Formula	Space group	Functional	Result
BaCa2Au2	I4/mmm, No. 139	SevenNet-0 (machine-learned potential)	second-order elastic constant C44 8.49 GPa; Voigt-Reuss-Hill Poisson ratio ν_VRH 0.331; polycrystalline longitudinal sound velocity 2.709 km/s; aggregate shear-wave velocity V_S 1.362 km/s; Debye temperature (elastic) 142.3 K
Zr4Mn	I4/m	PBEsol	formation energy from the elements -0.03 eV/atom